Al(CH3)3 on CH3/Mo(110) at a precoverage of 7.1 CH3/nm², 1.12 nm² cell by optB88-vdW//rev-vdW-DF2 (remark: the same calculation in rev-vdW-DF2 missed its lab check on clean surfaces; an adsorbed state may be short-lived; it binds differently on the clean surface) => change in adsorption energy from the clean surface (positive if weaker) 1.10 eV
Ru(C6H6)(tmm) adsorbed on Ru(0001) precovered with 12.6 O per nm², 1.59 nm² cell, tmm: trimethylenemethane by optB88-vdW//rev-vdW-DF2 (remark: the same calculation in rev-vdW-DF2 missed its lab check on clean surfaces; includes a transfer of charge that depends on the cell, and is probably overstated; it binds differently on the clean surface) => change in adsorption energy from the clean surface (positive if weaker) 0.39 eV
Rh(acac)(cod) adsorbed on Rh(111) precovered with 5.7 NH per nm², 1.57 nm² cell, acac: acetylacetonate, cod: 1,5-cyclooctadiene by optB88-vdW//rev-vdW-DF2 (remark: the same calculation in rev-vdW-DF2 missed its lab check on clean surfaces; it binds differently on the clean surface) => change in adsorption energy from the clean surface (positive if weaker) 1.15 eV